HSE06 predicts that phosphorus on the silicon site paired with magnesium on the silicon site in beta-Si3N4 (Q = +1, S = 1, ~C1) has a total net spin on magnesium atoms of 0.00 electrons, a total net spin on nitrogen atoms of 2.00 electrons, a total net spin on phosphorus atoms of 0.00 electrons and a total net spin on silicon atoms of 0.00 electrons.
DD-PBE0 on HSE06 geometries gives an oxygen vacancy paired with nitrogen on the oxygen site in rock-salt MgO (charge state +2, total spin 1/2, approximate point group C2) a total net spin on magnesium atoms of 0.05 electrons, a total net spin on nitrogen atoms of 0.81 electrons and a total net spin on oxygen atoms of 0.13 electrons.
PBEsol on HSE06 geometries gives Mg on Si's site next to S on O's site in α-quartz SiO2 (P3221) (charge +1, spin 1/2, about C1 symmetry) (remark: this charge is never the stable one) a total net spin on magnesium atoms of 0.00 electrons, a total net spin on oxygen atoms of 0.37 electrons, a total net spin on sulfur atoms of 0.61 electrons and a total net spin on silicon atoms of 0.02 electrons.